La₂(HPO₃)₃·2H₂O (P1̄, No. 2)
functional: r2SCAN
elastic shear modulus: 19.9 GPa
elastic modulus (E): 51.9 GPa
Poisson's ratio: 0.30
D_calc: 3.45 g/cc
hydrostatic bulk modulus: 41.6 GPa
universal elastic anisotropy (AU): 1.0